Formula	Symmetry	Case	observed	Functional	Remark	Result
monoclinic Cd3Ga2GeO8	Cm, monoclinic	-	-	DFT-PBE	-	Cd–neighbour distance averaged over the 4 closest atoms 2.230 Å
rhombohedral Zr3Ta2C5	R-3m, rhombohedral	-	-	PET-OMAD-S (machine-learned potential)	-	wavenumber of the lowest-lying optical phonon at the Brillouin zone centre (negative if imaginary) 84.34 cm^-1
rhombohedral AlCu	R-3m, rhombohedral	(11-20) surface, film thickness 8.3 Å	-	vdW-DF	-	workfunction 4.29 eV
RuCuAl	F-43m	Zn substituting for Al, 1 in 8	-	MACE-MPA-0 (machine-learned potential)	-	energy of substitution 0.78 eV
Pd (palladium)	-	substitutional Ni impurity, 1 of 27 replaced	-	DFT-PBEsol	doubtful	average DOS within approximately ±0.4 eV of the Fermi level 1.615 states/eV per atom
Ag3AsS4	P-43m	Bi substituting for As, 1 in 4	-	LAK	doubtful	average DOS within approximately ±0.4 eV of the Fermi level 0.276 states/eV per atom
orthorhombic CdGa2S4 (cadmium gallium sulfide)	Ama2, orthorhombic	-	-	DFT-PBEsol	-	ΔH_f -0.66 eV per atom
orthorhombic barium difluoride	Pnma, orthorhombic	(010) surface, film thickness 4.1 Å	bulk BaF2 (Fm-3m): band gap = 10.6 eV	DFT-PBEsol	doubtful	theoretical band gap E_g 7.09 eV
rhombohedral WSeTe	R3m, rhombohedral	2D form, 3-layer-thick film	-	DFT (LDA)	doubtful	valence band maximum below the vacuum level 5.56 eV
tetragonal CoRuCuAl	I-4m2, tetragonal	Fe atom occupying a Cu lattice site, 1 of 8 replaced	-	DFT-PBEsol	-	average DOS within approximately ±0.4 eV of the Fermi level 1.021 states/eV per atom; spin polarization near the Fermi level -20.18 %; largest local magnetic moment (spin contribution) 1.737 Bohr magnetons
cubic PdSe2 (palladium diselenide)	Pa-3, cubic	(001) surface, film thickness 9.3 Å	-	DFT-PBEsol	doubtful	average DOS within approximately ±0.2 eV of the Fermi level 0.476 states/eV per atom
tetragonal SrRh2Ge2	I4/mmm, tetragonal	(101) surface, film thickness 3.9 Å	-	DFT (r2SCAN)	doubtful: it includes the strain energy of another functional's geometry	γ_surf 1.33 J/m^2
BaS2	Cmcm	(001) surface, 12.0 Å film	-	PET-OMat-S (machine-learned potential)	-	γ_surf 0.29 J/m^2
Ge5Si	P21	neutral Ge vacancy (site 2 of 4), 24-atom cell	-	DFT-PBEsol	-	theoretical highest occupied to lowest unoccupied eigenvalue gap 0.000 eV
tetragonal ordered Sn2Si0.5Ge0.5C2	I-4, tetragonal	-	-	DFT-PBE	-	m_h* (harmonic average over directions) 0.184 m0; enthalpy of mixing ΔH_mix from the I-4 end members Si5C4Ge and Sn5C4Ge 22.05 meV atom⁻¹
hexagonal ordered AlSe0.5S0.5	P-6m2, hexagonal	C atom occupying an Al lattice site (next to 1 Al and 3 S), 1 of 16 replaced	-	DFT (LDA)	doubtful: it includes the strain energy of another functional's geometry	energy of substitution 5.42 eV
orthorhombic PtPdGeSi	Pmn21, orthorhombic	-	-	DFT-PBE	-	average DOS within approximately ±0.2 eV of the Fermi level 0.255 states/eV per atom
orthorhombic Ga2AlSb3	Imm2, orthorhombic	(010) surface, film thickness 19.5 Å	-	DFT-PBE	-	EA 3.86 eV
reidite (zirconium orthosilicate)	I41/a, tetragonal	(001) surface, film thickness 13.3 Å	-	PBE+rVV10L	-	valence band maximum below the vacuum level 7.42 eV
rhombohedral LaBi2FeO6	R3, rhombohedral	neutral Fe on the Bi site (site 1 of 2), 30-atom host supercell	-	DFT-PBEsol	-	average nearest-neighbor outward relaxation at the defect site -0.247 Å; greatest distance moved by any host atom 0.468 Å
monoclinic ordered Mg0.25Zn0.75O	Cm, monoclinic	(010) surface, film thickness 4.9 Å	-	MACE-MPA-0+D3(BJ) (machine-learned potential)	-	γ_surf 1.38 J/m^2
monoclinic ordered Hf0.75Zr0.25O2	P2/m, monoclinic	neutral Hf vacancy defect (site 2 of 2), 24-site supercell, all Δμ = 0 relative to the elemental phases	-	PET-OMat-S (machine-learned potential)	-	formation energy E_f 17.02 eV
monoclinic BaN2 (barium diazenide)	C2/c, monoclinic	-	-	optB88-vdW	-	average DOS within approximately ±0.2 eV of the Fermi level 0.506 states/eV per atom
tetragonal NiAgCu2	I-4m2, tetragonal	(100) surface, film thickness 7.4 Å	-	DFT (r2SCAN)	-	workfunction 4.57 eV